DFT results

DFT-HSE06 run on Ta4TiVO12 [Cm] finished: maximum local spin moment = 2.517 μB
DFT-HSE06 run on PtRb2Te2 [#71] finished: theoretical direct band gap = 2.262 eV
DFT-HSE06 run on L12 Ni3Sn [Pm-3m], Ru substituting for Sn, 1 in 8 finished: average DOS within approximately ±0.4 eV of the Fermi level = 0.230 states/eV per atom, spin polarization near the Fermi level = 19.75 %, cell spin magnetic moment = 12.4 μB, maximum local spin moment = 2.240 μB
DFT-HSE06 run on ZnAuCa4 [#123], neutral Ar_i center, 24-atom supercell, elemental reference states (remark: doubtful: it includes the strain energy of another functional's geometry) finished: defect formation energy = 2.9 eV